DFT results

aqueous cleavage of the Si-O bond of Si(OH)2-O in the ring Si(OH)2O(Si(OH)2O)2 (a cluster model of strained SiO2) by OH⁻, 1 M etchant, 3 more waters treated explicitly, associative channel, distinct from the lowest-lying path found
functional: LC-ωPBE-D3(BJ)/SMD//B3LYP-D4
remark: this method missed its lab check
Gibbs energy of activation at 25 °C taken as the largest increase from the reactants or any preceding minimum: 57.3 kJ mol⁻¹

the aqueous cleavage of the Si-H bond of SiH(SiH3)2-H (a cluster model of silicon) by H2F3⁻, 3 further explicit waters, etchant at 1 mol/L, associative path
functional: LC-ωPBE-D3(BJ)/SMD//B3LYP-D4
remark: this method missed its lab check
Gibbs energy of activation at 25 °C taken as the largest increase from the reactants or any preceding minimum: 83.5 kJ mol⁻¹
log10 of the reaction rate per bond in 1/s from the Eyring equation at 25 °C with 1 M etchant: -1.8